Calculated properties

* SnS<sub>2</sub> (space group I-42d, #122): LDA (remark: doubtful: it includes the strain energy of another functional's geometry) E<sub>f</sub> -0.37 eV atom⁻¹; vs measured: SnS2 (hexagonal, P-3m1): formation enthalpy = -153.6 kJ/mol, or -0.5307 eV/atom (298.15 K)
* Al2SnSi3O11 (space group P1): rVV10 E<sub>f</sub> -2.67 eV atom⁻¹
* Pt<sub>6</sub>ZnSb (space group Fm-3m, #225): optB88-vdW (remark: doubtful: it includes the strain energy of another functional's geometry) E<sub>f</sub> -0.14 eV atom⁻¹
* Hf<sub>4</sub>Nb<sub>4</sub>MgIn (space group Cmmm, #65): r2SCAN E<sub>f</sub> -0.08 eV atom⁻¹